Calculated properties

1. MgCd3Te4 [Pm-3m]: PET-OMat-S (machine-learned potential) energy of mixing from CdTe and MgTe in the Fm-3m structure 8.824 meV/atom